First-principles data

| Crystal | Space group | Method | Remark | Result | experiment |
|---|---|---|---|---|---|
| Tl₄GeS₄ | Cc, No. 9 | a photovoltaic cell's simulation (drift-diffusion, with HSE06's gap and AMSET on r2SCAN's bands) | without piezoelectric scattering | cell efficiency under the laser at 405 nm 50.0 %; fill factor under the laser at 405 nm 87 %; short-circuit current per watt under the laser at 405 nm 322 mA/W | - |
| Ti₃Nb₁₃ | Amm2, No. 38 | r2SCAN | - | volume 17.9 Å³/atom | - |
| Mn₃As₂ | C2/m, No. 12 | r2SCAN | the magnetic order is undecided | largest atomic moment 4.09 μB; magnetisation 0.00 T; size of the spin polarisation at Fermi level 0.00 %; lead of parallel spins over the best other order -109 meV per magnetic atom | - |
| YTaN2 | Pnma | r2SCAN | - | volume 12.5 Å³/atom | - |
| Rb₂K₄Zn₂O₅ | P4₂/mnm, No. 136 | r2SCAN+rVV10 | - | density 3.42 g/cm³; energy above competing phases 1 meV/atom; cohesive energy 3.22 eV/atom | - |
| double perovskite strontium aluminum niobate | - | HSE06 | - | computed least direct gap 4.52 eV | - |
| FeCo₄Ni₄ | I4/mmm, No. 139 | r2SCAN | - | magnetic moment 1.42 μB/atom | - |
| wurtzite cadmium sulphide | P6₃mc, No. 186 | r2SCAN+rVV10 | - | bulk modulus 63 GPa | bulk modulus = 62 GPa (wurtzite, 298 K) |